Simulation summary

Compound, Symmetry, Case, Theory, Remark, Result
4H-silicon carbide, -, (0001) plane strained biaxially by -0.8%, EDIP (force field), -, E(ε) − E(0) 2.145 meV/atom; average in-plane stress (σxx + σyy)/2 (tensile > 0) -4.175 GPa
Pd4Au3Ag, #12, (100) plane strained biaxially by +3%, PBE, doubtful, E(ε) − E(0) 13.19 meV/atom
chalcopyrite magnesium silicon nitride, -, (001) plane strained biaxially by -2.4%, PBEsol, -, E(ε) − E(0) 6.644 meV/atom; average in-plane stress (σxx + σyy)/2 (tensile > 0) -4.261 GPa
Mn3Ni3Sn2, Pm, -2.4% uniaxial strain along [100], MACE-MPA-0 (machine-learned potential), -, E(ε) − E(0) 3.809 meV/atom; stress along the uniaxial loading direction (positive for tension) -3.718 GPa